{"compound": "near-interface Si dangling-bond defect backed by one Si and two O in SiO2 on Si(110)", "system": "1.4 Å into the amorphous SiO2 from interface 1, total charge 0, reaction: Si-H + HF → Si-F + H2", "method": "r2SCAN", "remark": "one path at one site in one model; the products have a lower arrangement; not checked against measurements", "EFS relative to isolated neutral passivated site + HF(g) [eV]": -0.99}
{"compound": "gaseous GaMe3(OMe2)⁻", "system": "doublet, in loosely held pieces, anion of: (dimethyl ether)trimethylgallium", "method": "ωB97X-D3(BJ)", "remark": "the ion is at best metastable", "d_min(Ga–C) [Å]": 2.037, "Ga–O interatomic distance [Å]": 4.865}
{"compound": "SiO2 (amorphous, dried, strained and exposed Si, free OH: 1.4/nm²)", "system": "intact adsorbed TaCl5, surface coverage 0.69 nm⁻²", "method": "r2SCAN on r2SCAN+rVV10 geometries", "remark": "one small patch, and a learned potential made the glass; the surface is metastable, as it has a lower form; at best metastable, as a reacted form is lower; a bond of the surface opens", "vacuum level with the adsorbate relative to that of the adsorbate-free surface [eV]": 1.53}
{"compound": "clean W(110)", "system": "reaction AlMe3 → C3H8Al* + H* (by C-H scission; AlMe3 = trimethylaluminium) at a full inhibitor layer of acetic acid (bound by AcOH → C2H3O2* + ½ H2; 7.4 per nm²), lateral cell area: 1.48 nm²", "method": "r2SCAN+rVV10", "remark": "the inhibitors move aside, over an unknown barrier", "C–H distance of the forming or breaking bond in the activated complex [Å]": 1.74, "H–W distance of the forming or breaking bond in the activated complex [Å]": 1.82, "C–W distance of the forming or breaking bond in the activated complex [Å]": 2.25}
{"compound": "an isolated pair of neutral Ta and Os atoms", "system": "lowest electronic state found, relative to the separate atoms", "method": "scalar-relativistic PBE0", "remark": "not checked against measurements", "interaction energy at a separation of 1 Å [eV]": 268.3}
{"compound": "zinc-blende CdS", "system": "titanium on the cadmium site (Ti_Cd)", "method": "r2SCAN with HSE06 band edges", "remark": "this method missed its lab check", "most positive stable charge state [e]": 2, "q_min (lowest stable charge state) [e]": 0.00}
{"compound": "SiH2N(CH3)2 + HCl abstraction channel of the gas-phase Cl + SiH3N(CH3)2 reaction", "method": "r2SCAN-D4//ωB97X-D3(BJ)", "298 K reaction enthalpy [kJ/mol]": -75.4}
{"compound": "diffusion of the interstitial H along the Σ9 (221)[1-10] symmetric tilt grain boundary in diamond-cubic Si", "system": "charge state +1", "method": "DD-PBE0", "remark": "not checked against measurements; no finite-size charge correction", "migration barrier Em, [1-10] direction [eV]": 0.66, "migration barrier Em, [11-4] direction [eV]": 0.78, "lowest-direction migration energy relative to bulk [eV]": 0.20}
{"compound": "F + Ni system (two neutral atoms in free space)", "system": "lowest unrestricted SCF solution located", "method": "scalar-relativistic r2SCAN", "N↑ − N↓ at 1.5 Å separation": 1}
{"compound": "bare TiN(100)", "system": "reaction BuSH → SBu* + H* (by S-H scission, with the H going to the surface's N; BuSH = butanethiol), 1.16 nm² cell, gas at 10 Pa", "method": "transition-state theory on rev-vdW-DF2//r2SCAN+rVV10", "remark": "this method missed its lab check on sticking probabilities; with estimated vibrations", "log10[k(250 °C)/s⁻¹] for the adsorbed precursor state reacting": 11.5}
{"compound": "an NbOI2-type monolayer of NbOCl2", "system": "at +2% strain along the halogen-bridged axis with the other axis held, relaxed from a polar start", "method": "r2SCAN", "remark": "the same calculation in r2SCAN+rVV10 missed its lab check", "polar displacement of the metals along the metal-oxygen chain axis [Å]": 0.131}
{"compound": "bilayer of MoSSe (Se-Mo-S from the bottom) on MoSSe (S-Mo-Se from the bottom) in AbA BaB stacking", "system": "site order: bottom to top, uppercase = anion", "method": "HSE06 on r2SCAN+rVV10 geometries", "remark": "not checked against measurements", "vacuum-aligned VBM at Γ (upper-side vacuum) [eV]": -6.290, "layer-projected weight of the valence band maximum (VBM) on layer 1 from the bottom [%]": 50, "layer-projected weight of the valence band maximum (VBM) on layer 2 from the bottom [%]": 50, "conduction band edge Ec at 0.55 of the Γ–K distance from the zone center, relative to the vacuum level on the upper side [eV]": -4.431, "layer 1 contribution to the CBM (layers counted from the bottom) [%]": 50, "layer 2 contribution to the CBM (layers counted from the bottom) [%]": 50}
{"compound": "gas-phase reaction GaH2(OSiMe3) → GaH + SiMe3(OH)", "method": "CCSD(T)//PBE0-D3(BJ)", "remark": "not checked against measurements", "ΔH_298K for the reaction [kJ/mol]": 138.4}
{"compound": "HF/TiO2(110) (rutile, 7.8 molecules nm⁻² adsorbed on the clean surface)", "system": "lateral cell area of 1.15 nm²", "method": "HSE06//r2SCAN+rVV10", "remark": "a rebuilt layer, which a real surface needn't reach; sensitive to the slab's thickness", "VBM of the upper half of the slab vs. vacuum [eV]": -8.17, "lowest empty level of the top half of the slab, measured from vacuum [eV]": -4.62}
{"compound": "amorphous InGaZnO4", "system": "In atom (neighbours O at 2.05, 2.10, 2.13, 2.18 and 2.28 Å; nearest metal Zn at 3.01 Å; 4.69 Å from the defect) at an O vacancy (charge +1; the missing O was bonded to 3 In and 1 Zn; nearest metals Zn at 1.8 Å, In at 2.2 Å, In at 2.4 Å, In at 2.5 Å and Zn at 3.0 Å)", "method": "LAK on r2SCAN geometries", "remark": "not checked against measurements; a learned potential made the glass; the isotropic part lacks core polarization; this form is never the stable one in HSE06", "a_iso(¹¹⁵In) [MHz]": 51.2, "¹¹⁵In hyperfine interaction along the principal axis of weakest coupling [MHz]": 49.4, "middle eigenvalue of the In-115 hyperfine matrix (ordered by magnitude) [MHz]": 49.7, "A_max(¹¹⁵In) (hyperfine principal value of largest magnitude) [MHz]": 54.5}
{"compound": "bcc W(110) under a thin melt-quenched SiOCH layer", "system": "layer of 51 atoms per nm², mean of 2 samples, 114 Å² surface cell", "method": "r2SCAN", "remark": "a learned potential made the layer", "average interfacial W-C bond length (added atoms to substrate) [Å]": 2.28, "average interfacial W-H bond length (added atoms to substrate) [Å]": 1.96, "average interfacial W-O bond length (added atoms to substrate) [Å]": 2.07, "average interfacial W-Si bond length (added atoms to substrate) [Å]": 2.75}
{"compound": "vapor-phase conversion of TiBr4 to Ti(CH3N(CH3)NH)Br3 by protonolysis with (CH3)2NNH2 (byproduct HBr)", "method": "ωB97X-D3(BJ)", "length of the newly formed Ti–N bond in the first product [Å]": 1.83, "Mayer bond order between the newly bonded Ti and N atoms in the first product": 1.46, "q_Hirshfeld(Ti) in product 1 [e]": 0.34, "new H–Br bond length in the second product [Å]": 1.42, "second-product Mayer bond order for the newly created H–Br bond": 0.99}
{"compound": "perovskite SrTiO3", "system": "(111) film at -2% biaxial strain, space group P-1, pseudocubic axes a ≤ b ≤ c", "method": "r2SCAN+rVV10", "remark": "this method missed its lab check; r2SCAN+rVV10 missed a lab check of how strain shifts anatase's soft mode; omits the quantum motion that keeps real SrTiO3 non-polar", "a-axis soft-mode frequency [cm-1]": 77, "soft-mode frequency along the b axis [cm-1]": 77, "soft-mode frequency along the c axis [cm-1]": 77, "fractional soft-mode contribution to ε_ion along a": 0.65, "soft-mode fraction of the ionic dielectric constant along b": 0.55, "relative contribution of the soft mode to the lattice dielectric constant along c": 0.35}
{"compound": "the gas-phase protolysis SiCl4 + H2O → SiCl3OH + HCl", "method": "r2SCAN-D4//ωB97X-D3(BJ)", "298 K reaction enthalpy [kJ/mol]": -22.3}
{"compound": "bare Cu(111)", "system": "dichlorobis(cyclopentadienyl)hafnium adsorbed on a full inhibitor layer of acetylacetone (enol) (bound by Hacac → C5H7O2* + ½ H2; 2.7 per nm²), less one molecule per cell,, 1.48 nm² cell", "method": "optB88-vdW//r2SCAN+rVV10", "remark": "not checked against measurements; the inhibitors move aside, over an unknown barrier", "molecular ΔE_ads (negative for binding) [eV]": -1.18}
{"compound": "O–Si bond cleavage in adsorbed SiO, leaving O* and Si*, on Al3Ti(110) with Al termination", "method": "optB88-vdW//rev-vdW-DF2", "remark": "the same calculation in rev-vdW-DF2 missed its lab check; no saddle, as the path falls straight to the products; the top lies below the separated reactants or products", "ΔE_max of the proposed path vs. adsorbed reactant [eV]": -0.06, "top of the proposed energy profile, with the gas-phase reactant as the zero of energy [eV]": -2.61}
{"compound": "Al(CH2CHCH2)I2 adsorbate on the Al/Ir-terminated IrAl(110) facet", "method": "detailed balance with unit sticking on optB88-vdW//rev-vdW-DF2", "remark": "the same calculation in rev-vdW-DF2 missed its lab check on binding energies", "log10 of the desorption rate constant in s⁻¹ at 200 °C": -17.6, "log10 of the desorption rate constant in s⁻¹ at 300 °C": -11.2, "log10 of the desorption rate constant in s⁻¹ at 400 °C": -6.6}
{"compound": "reactant complex of the gas-phase reaction Ru(tmm)(CO)2 + Si(CH3)(OSiH3)3 → Ru(Si(OSiH3)3)(CH3)(tmm)(CO)2", "system": "singlet; second reactant: a molecular model of a methyl; surface modeled: a low-k organosilicate; tmm: trimethylenemethane", "method": "ωB97X-D3(BJ)", "Mayer bond order of the additional C–Si bond between the two reactants": 0.14, "Hirshfeld group charge Q of the atoms originating from the first reactant [e]": 0.15}
{"compound": "w-AlN", "system": "(0001) thin film under -1% biaxial strain", "method": "r2SCAN+rVV10", "remark": "not checked against measurements", "ε⊥^S (static, E ⊥ c)": 7.59, "ε33^S (static)": 8.97}
{"compound": "the gas-phase dissociative ionization e⁻ + SnCl2(NH3) → SnCl(NH3)⁺ + Cl + 2 e⁻", "method": "B2GP-PLYP-D3(BJ)//ωB97X-D3(BJ)", "remark": "not checked against measurements", "thermochemical threshold at 0 K [eV]": 10.25}
{"compound": "electron-impact dissociative attachment of CHI gas forming CI and H⁻", "method": "r2SCAN-D4//ωB97X-D3(BJ)", "remark": "not checked against measurements; a ground state's spin is unsure", "thermochemical threshold at 0 K [eV]": 2.61}
{"compound": "a free-standing (101) film of 6 cation layers cut from polar orthorhombic (Pmn21) HfO2", "system": "indexed on a 3.4 × 5.1 × 3.8 Å cell, 1×2 cell, with 1 × (O²⁻ added on the positive face and O²⁻ taken off on the negative face) per 52 Å² cell", "method": "r2SCAN on r2SCAN+rVV10 geometries", "remark": "not checked against measurements; includes the effect of the field from its faces' net charge; it may have no barrier to the lower form; rough, as the bare film leaves this phase; only metastable", "energy change relative to the bare film per pair of surface charges added (negative = favorable) [eV]": 3.965}
{"compound": "the reaction CHCCHCHC* → CCHCHC* + CH* on Ru(10-11)", "method": "harmonic transition-state theory on rev-vdW-DF2", "remark": "this method missed its lab check on barriers", "log10(kf/s⁻¹) at 200 °C": 7.2, "log10(kf/s⁻¹) at 300 °C": 8.2, "log10(kf/s⁻¹) at 400 °C": 9.0, "log10(k_rev/s⁻¹) at 300 °C, per site at unit coverages": -1.2}
{"compound": "bare Ru(0001) versus amorphous HfO2 with 6.7 OH per nm²", "system": "initial uptake of (1,3-cyclohexadiene)(p-cymene)ruthenium with no inhibitor, precursor at 10 Pa", "method": "transition-state theory on r2SCAN+rVV10 (no better than guessing on published processes)", "remark": "this method missed its lab check on sticking probabilities; first steps on ideal surfaces, not a film's selectivity; one patch of a glass that a learned potential made; the limits are for a further step that takes 1 s or no time; this approach missed its lab check on selectivity; uptake on HfO2 may be too low; uptake on Ru(0001) may be too high", "lower bound on the base-10 logarithm of the uptake rate on Ru(0001) relative to HfO2 at 150 °C": 0.0, "lower bound on the base-10 logarithm of the uptake rate on Ru(0001) relative to HfO2 at 250 °C": 3.5, "lower bound on the base-10 logarithm of the uptake rate on Ru(0001) relative to HfO2 at 350 °C": 4.0, "upper limit of log10(R_Ru(0001)/R_HfO2) for uptake at 150 °C": 8.8, "upper limit of log10(R_Ru(0001)/R_HfO2) for uptake at 250 °C": 11.0, "upper limit of log10(R_Ru(0001)/R_HfO2) for uptake at 350 °C": 12.5}
{"compound": "clean Mo(110)", "system": "reaction Hf(NMe2)4 → C8H23HfN4* + H* (by C-H scission; Hf(NMe2)4 = tetrakis(dimethylamido)hafnium) at a full inhibitor layer of trimethoxy(propyl)silane (bound by Si(nPr)(OMe)3 → SiC5H13O2* + CH2O* + ½ H2; 2.0 per nm²), less one molecule per cell,, cell footprint 1.54 nm², gas pressure set to 10 Pa", "method": "transition-state theory on optB88-vdW//r2SCAN+rVV10", "remark": "not checked against measurements; assumes that the H is carried off; with estimated vibrations", "log₁₀ of the net reaction rate per surface site (s⁻¹) at 150 °C, side reactions ignored": 1.6, "log₁₀ of the net reaction rate per surface site (s⁻¹) at 250 °C, side reactions ignored": 0.1, "log₁₀ of the net reaction rate per surface site (s⁻¹) at 350 °C, side reactions ignored": -0.9}
{"compound": "addition channel of the gas-phase WOCl4 + SiH4 reaction leading to W(SiH3)(OH)Cl4", "method": "transition-state theory with Eckart tunneling on PW6B95-D3(BJ)//ωB97X-D3(BJ)", "remark": "not checked against measurements; may be far slower at low pressure", "log₁₀[k∞(100 °C)/(cm³ molec⁻¹ s⁻¹)]": -39.9, "log₁₀[k∞(200 °C)/(cm³ molec⁻¹ s⁻¹)]": -34.4, "log₁₀[k∞(300 °C)/(cm³ molec⁻¹ s⁻¹)]": -30.7, "log₁₀[k∞(400 °C)/(cm³ molec⁻¹ s⁻¹)]": -28.0}
{"compound": "a-SiBCN (8 at.% H, Si28B24N54C8H10 supercell)", "system": "reaction Si-C + HF → Si-F + H-C of one molecule with one Si-C bond, attack at Si with 2 N and 2 C nearest neighbors, breaking a typical 2.01 Å bond to C, which has 4 Si neighbors and bond angles of 91°, 115° and 117° with that bond", "method": "r2SCAN+rVV10", "remark": "this method missed its lab check on reaction energies; the glass is a bond-switching model; this glass's gap and easiest reactions may be those of defects; the molecule splits at another bond first", "ΔrG at 25 °C and gas partial pressures of 1 bar each [eV]": 0.88, "ΔrG at 400 °C and gas partial pressures of 1 bar each [eV]": 1.51, "ΔrG at 900 °C and gas partial pressures of 1 bar each [eV]": 2.34}